Calculated properties

LaSi2NbO8 in I-4m2, No. 119, in the YSi2NbO8 lattice by HSEsol -> calculated energy gap 3.82 eV
hafnium zirconium titanium oxide HfZr2TiO8 in Pm, No. 6 by GLLB-SC (remark: doubtful) -> average electron effective mass 4.62 m_0